Calculated properties

- quartz (SiO2) (P3_221), vacancy–Mg defect pair (V_O–Mg_Si), charge +1, spin 1/2, about C1 symmetry, nucleus: O with 1 Si at 1.67 Å and 1 Mg at 1.96 Å, with the most spin: DD-PBE0 on HSE06 geometries (remark: HSE06, which gave the structure, may spread the hole too far) isotropic ¹⁷O hyperfine coupling a -57.8 MHz, axial ¹⁷O hyperfine coupling b (A∥ = a + 2b) -136 MHz, quadrupole coupling eQVzz/h of ¹⁷O -15.5 MHz, net spin on the atom (in its Voronoi cell) 0.920 electrons
- monoclinic HfO2 (P21/c), P on Hf's site, charge 0, spin 1/2, about C1 symmetry, nucleus: O with 3 Hf at 2.06 to 2.16 Å, 2.76 Å from the atom with the most spin: PBEsol on HSE06 geometries (remark: this charge is never the stable one) isotropic ¹⁷O hyperfine coupling a -12.5 MHz, axial ¹⁷O hyperfine coupling b (A∥ = a + 2b) -4.28 MHz, quadrupole coupling eQVzz/h of ¹⁷O -1.02 MHz, net spin on the atom (in its Voronoi cell) 0.034 electrons